Calculated properties

amorphous In-Zn oxide (In:Zn = 1:5), Zn atom (neighbours O at 1.95, 1.99 and 2.01 Å; H at 1.63 Å; nearest metal Zn at 2.81 Å; 1.63 Å from the defect) at an O vacancy holding one H (charge -1; as H on metal; the missing O was bonded to 4 Zn; nearest metals Zn at 1.8 Å, Zn at 1.9 Å, Zn at 2.2 Å, Zn at 2.8 Å and Zn at 3.4 Å) by HSE06 on r2SCAN geometries (remark: such values missed their lab check; a learned potential made the glass; it may ionize in a larger cell; metals trap two of the electrons, and in HSE06 such forms are almost never as stable as charge +1) -> quadrupole coupling C_Q of ⁶⁷Zn -15.0 MHz, field-gradient asymmetry η 0.42
clean NiSi(010) (Pnma setting, b the shortest axis), Si atom (bonded to 3 N, and to Ni of the surface) of intact adsorbed SiH(NMe2)3, adsorbed at a surface density of 0.89 × 10¹⁴ per cm² by r2SCAN ΔSCF on r2SCAN+rVV10 geometries (remark: not checked against measurements; the thin slab distorts; the surface is metastable, as it has a lower form; at best metastable, as a reacted form is lower) -> core-level Si 2p3/2 binding-energy shift (relative to Si bonded to H and 3 N in gaseous SiH(NMe2)3, after adding the adsorbate-free surface's work function) 0.06 eV, initial-state part of the Si 2p3/2 shift (relative to Si bonded to H and 3 N in gaseous SiH(NMe2)3, after adding the adsorbate-free surface's work function) 2.44 eV, final-state (screening) part of the Si 2p3/2 shift (relative to Si bonded to H and 3 N in gaseous SiH(NMe2)3, after adding the adsorbate-free surface's work function) -2.38 eV
bare m-HfO2(001) surface, etch step COF2(g) → COF (on 1 Hf and 1 O) + F (on 2 Hf) (COF2 breaking its C-F bond), lateral cell area of 1.06 nm² by r2SCAN+rVV10 (remark: the surface is metastable, as it has a lower form) -> zero-point correction to the adsorption energy before reaction 0.05 eV, zero-point correction to the reaction energy (from the separated reactants to the product) 0.07 eV
bare m-ZrO2(-111) surface, Si atom (bonded to 2 N and 2 C) of intact adsorbed SiMe2(NMe2)2, adsorbed at a surface density of 0.75 × 10¹⁴ per cm² by r2SCAN ΔSCF on r2SCAN+rVV10 geometries (remark: its lab check passed, but had no case like this) -> core-level Si 2p3/2 binding energy (from the vacuum level of the adsorbate-free surface, calibrated to one measured line) 106.76 eV
Bi-substituted 3C-SiC (F-43m) at a doping level of 1.8×10²¹ atoms/cm³ (3.7% of C lattice positions), periodic neutral impurities, r2SCAN lattice of the undoped host, spin-orbit coupling neglected by r2SCAN meta-GGA (remark: not checked against measurements; the valence band edge is ill-defined) -> shift on doping of the lowest level into which the valence band edge splits -0.317 eV, spectral weight of the lowest level into which the valence band edge splits 66 %, shift on doping of the second-lowest level into which the valence band edge splits 1.000 eV, spectral weight of the second-lowest level into which the valence band edge splits 27 %
cubic W (Im-3m), pure shear stress on the (123) plane in the [-1-11] direction by RPBE -> true shear stress (at 19.2% shear strain) 16.5 GPa, true shear stress (at 21% shear strain) 15.7 GPa
amorphous form of Ga2O3, O atom (bonded to 4 Ga; 3.25 Å from the defect) at interstitial H (charge -1; as a hydroxyl; nearest metals Ga at 2.3 Å, Ga at 2.5 Å, Ga at 2.6 Å, Ga at 2.9 Å and Ga at 3.2 Å) by r2SCAN meta-GGA (remark: such values missed their lab check; a learned potential made the glass; metals trap two of the electrons, and in HSE06 such forms are almost never as stable as charge +1; includes a lasting rearrangement of the glass) -> quadrupole coupling C_Q of ¹⁷O -1.86 MHz, field-gradient asymmetry η 0.79
cyclo[CH(SiI2)CHCHCHCH] adsorbed on Si-terminated C49-TiSi2(021) (axes a < c < b) by rev-vdW-DF2 (remark: this method missed its lab check; some starts fell apart, so it may be short-lived) -> formation energy (against HI(g), SiH4(g), CH4(g) and H2(g)) 3.01 eV
amorphous Ga-Zn oxide (Ga:Zn = 5:1), O atom (bonded to 3 Ga at 1.88 to 1.96 Å), defect-free, quenched sample 2 by LAK on r2SCAN geometries (remark: such values missed their lab check; a learned potential made the glass) -> quadrupole coupling C_Q of ¹⁷O 5.66 MHz
an O vacancy with added H near the interface of amorphous Al2O3 on amorphous InGaZnO4, 5.1 Å into the amorphous Al2O3 from interface 2 by r2SCAN meta-GGA (remark: one site in one model; one charge is only metastable; the passivant doesn't stay bonded at the defect; includes a wider rearrangement of the stack; its depth differs with its charge; the same calculation in HSE06 missed its lab check) -> transition level above valence band of amorphous InGaZnO4 (+3/+2) 4.76 eV, transition level above valence band of amorphous InGaZnO4 (+3/+1) 2.38 eV
tetragonal Al3Ti (I4/mmm), aluminum vacancy defect, TiAl3 prototype, Wyckoff site with 4 equivalent positions per conventional cell, site symmetry -4m2 by r2SCAN meta-GGA -> relaxation volume (108-site supercell) -2.2 Å³
one NH3 molecule on suspended single-layer h-BN with a tetravacancy (one N plus its three neighbors) whose 6 edge atoms are substituted with O by r2SCAN+rVV10 (remark: r2SCAN+rVV10 missed its lab check on the few such cases measured) -> energy relative to the free gas (at the transition state for passing through) 0.91 eV, adsorption energy (in its physisorption well, negative if bound) -0.310 eV, barrier to pass through the sheet from its physisorption well 1.23 eV
bare Ru(0001), reaction Ru(dmbd)(CO)3 → C9H9O3Ru* + H* (by C-H scission; Ru(dmbd)(CO)3 = tricarbonyl(2,3-dimethylbutadiene)ruthenium) at a full inhibitor layer of butanal (bound by butanal → C4H7O* + ½ H2; 3.8 per nm²), 1.57 nm² cell, gas at 10 Pa by transition-state theory on optB88-vdW//r2SCAN+rVV10 (remark: not checked against measurements; an unconfirmed saddle; the inhibitors move aside, over an unknown barrier; with estimated vibrations) -> log10 of the rate constant of the reaction from the adsorbed state in s⁻¹ (250 °C) -2.8
monoclinic InGaZnO4 (P2/m), hafnium–oxygen defect pair (Hf_In–O_i), Ga and Zn ordered in rows, charge +2, spin 1/2, on the In site with 6 O at a mean 2.19 Å, about Cs symmetry, nucleus: In with 6 O at 2.16 to 2.24 Å, 4.76 Å from the atom with the most spin by DD-PBE0 on HSE06 geometries -> quadrupole coupling eQVzz/h of ¹¹⁵In 186 MHz, net spin on the atom (in its Voronoi cell) 0.000 electrons
non-crystalline SiO2 with 4.1 surface OH groups per square nanometer, reaction O-H* + InMe3 → O-InMe2* + CH4 (InMe3 = trimethylindium) at a full inhibitor layer of (dimethylamino)trimethylsilane (bound by SiMe3(NMe2) + H* → SiC3H9* + C2H7N; 2.8 per nm²), less one molecule per cell,, lateral cell area: 1.45 nm² by optB88-vdW//r2SCAN+rVV10 (remark: not checked against measurements; one patch of a glass that a learned potential made; the slab has a lower form) -> transition-state energy (relative to the separated reactants) -0.04 eV, activation barrier (from the adsorbed state) 0.72 eV, shift of the transition-state energy by the inhibitor (inhibited less uninhibited surface, each at its best site) 0.63 eV, reaction energy (from the separated reactants to the adsorbed products) -1.83 eV, reaction energy (from the separated reactants to the separated products) -1.54 eV
cubic Pt (Fm-3m), La_Pt at the (111) CTB by RPBE on r2SCAN geometries (remark: not checked against measurements) -> segregation energy (on the site nearest the fault plane, negative if bound) -0.184 eV, segregation energy (on the lowest site near the fault, negative if bound) -0.252 eV